First-principles data

Rh(100) [Fm-3m]/CsPbBr3(010) [Pnma] Schottky contact by r2SCAN+rVV10 with HSE06 band edges (remark: this method failed a lab check: a barrier's change between two metals on one substrate) => ΦBp 0.836 eV
LaGaO3(001) [Pnma]/NaInS2(10-14) [R-3m] stack, lattice match 2 by r2SCAN+rVV10 with HSE06 band edges => valence band offset ΔEv (positive if lower in NaInS2) -1.44 eV, conduction band offset ΔEc (positive if lower in NaInS2) 1.26 eV
barium cadmium oxide BaCdO2 in Pnma by r2SCAN+rVV10 => volumetric mass density 7.02 g/cm^3, energy above the convex hull of competing phases -21 meV per atom, atomisation energy per atom 4.43 eV/atom
P6322 BaAl2O4(0001) on Fd-3m Si(100), fit 3 by r2SCAN+rVV10 with HSE06 band edges => valence band offset ΔEv (positive if lower in Si) -4.65 eV, conduction band offset ΔEc (positive if lower in Si) -0.136 eV
Fm-3m SrO(100) on P63/mmc InSe(0001) by r2SCAN+rVV10 => work of separation (WoS) 0.342 J/m2, shortest nearest-neighbor distance across the interface 3.35 Å, interface dipole -0.553 eV
film of Li3TaO4(001) [C2/c] on Si(100) [Fd-3m] by r2SCAN+rVV10 => shortest nearest-neighbor distance across the interface 1.69 Å, interface dipole -2.04 eV
a-ZrO2/Ga3Al interface by r²SCAN (remark: a learned potential made the glass; this method failed a lab check: effective work function on HfO₂) => effective workfunction Φ_eff 3.79 eV
MoSSe/WTeS heterobilayer by r2SCAN+rVV10 with HSE06 band edges (remark: this method failed a lab check: barrier for holes) => valence band offset ΔEv (positive if lower in MoSSe) -0.424 eV
junction between ZnSe and Ge on MgS(110) by HSE06 with spin–orbit coupling => valence band offset ΔEv (positive if lower in Ge) -1.56 eV, computed energy gap of ZnSe 2.32 eV, computed energy gap of Ge 0.713 eV; vs experimental value: the interface of Ge with ZnSe: valence band offset = 1.52 eV (Ge's edge is the higher, (110) face, crystalline Ge on ZnSe(110), photoemission)
wolframite-type InTaO4 by r²SCAN => volumetric mass density 8.23 g/cm^3, energy above the convex hull of competing phases -58 meV per atom, atomisation energy per atom 6.25 eV/atom
Cmcm NiB(010) on Pm-3m Ca3SnO(100), fit 3 by r2SCAN+rVV10 => shortest nearest-neighbor distance across the interface 2.09 Å, interface dipole 2.99 eV
film of GdInO3(11-20) [P63cm] on CuInS2(101) [I-42d] by r2SCAN+rVV10 => work of separation (WoS) 0.871 J/m2, shortest nearest-neighbor distance across the interface 2.11 Å, interface dipole -1.14 eV
film of Zn(0001) [P63/mmc] on TaO2(100) [P42/mnm], lattice match 3 by r2SCAN+rVV10 => work of separation (WoS) 0.420 J/m2, shortest nearest-neighbor distance across the interface 2.03 Å, contact potential across the interface -0.245 eV
Li3Tl in Fm-3m by r²SCAN => modulus of rigidity (G) 15 GPa, Young's modulus (Y) 37 GPa
film of TaC(100) [Fm-3m] on LaCuOS(001) [P4/nmm] by r2SCAN+rVV10 => shortest nearest-neighbor distance across the interface 1.96 Å, interface dipole -0.644 eV
P63/mcm Hf5Ge3(10-10) on I-42d AgInS2(110) by r2SCAN+rVV10 => shortest nearest-neighbor distance across the interface 2.51 Å, interface dipole -1.66 eV